Calculated properties

Crystal & Symmetry & Functional & E_mix (ref. CdTe and HgTe, both F-43m) [meV/atom] \\
\hline
ordered Cd0.75Hg0.25Te & P-43m & RPBE & 3.445 \\